Calculated properties

| formula | space group | system | method | volume [A^3/atom] |
|---|---|---|---|---|
| SrCoZn3 | No. 221 | external pressure of 15 GPa | r²SCAN | 17.0 |